DFT results

Ba4SbAsBr2 (I-4m2) by r²SCAN → formation enthalpy -1.88 eV per atom
monoclinic Pt2NiAgAl8 (P2/m) by MACE-MPA-0 (machine-learned potential) → formation enthalpy -0.40 eV per atom
orthorhombic BaSrCuP2 (Cmc21) by SevenNet-l3i5 (machine-learned potential) → formation enthalpy -0.80 eV per atom
trigonal Ag3AlGa2S6 (P31c) by HSE → formation enthalpy -0.58 eV per atom